bare Mo(110), ordered monolayer of the phosphonic acid C11H23O3P (R-PO(OH)2 → RPO3H* + ½ H2, R = undec-10-enyl), 4.77 molecules per nm², 1 per cell; rev-vdW-DF2 (remark: this kind of calculation missed its lab check; such tilts were far too large); tail tilt angle θ from the surface normal: 33 °